Simulation summary

formula, case, functional, C-I distance (bond that the reaction breaks) [Å], C-I Mayer bond order (bond that the reaction breaks), Ni-C distance (bond that the reaction forms) [Å], Ni-C Mayer bond order (bond that the reaction forms), Ni-I distance (bond that the reaction forms) [Å], Ni-I Mayer bond order (bond that the reaction forms)
"reactant-side complex (gas-phase oxidative addition, NiCl2 + CH3CH2I → Ni(C2H5)Cl2I)", triplet spin state, ωB97X-D3(BJ), 2.13, 1.00, 3.68, 0.00, 2.60, 0.57